Calculated properties

Within rev-vdW-DF2, VPt2S2Se4 (space group P-3m1) (FM) is found to have a DOS within ~0.4 eV of EF of 0.454 states/eV per atom, a spin polarization near the Fermi level of 63.49 % and a max. atomic spin moment ms of 1.468 μB.
Within PBEsol, La2CuP2O (space group C2/m) (-1% (001) biaxial strain) is found to have a DOS within ~0.4 eV of EF of 0.143 states/eV per atom, an E_strain of 2.761 meV/atom and a mean in-plane normal stress in the tension-positive convention of -2.156 GPa.
Fe3Ir4Si (space group I4/mmm) was studied in PBEsol, where its DOS within ~0.4 eV of EF equals 0.865 states/eV per atom and its max. atomic spin moment ms equals 2.772 μB.
LaNi3PtGa6 (space group Amm2) was studied in PBEsol, where its DOS within ~0.4 eV of EF equals 0.413 states/eV per atom.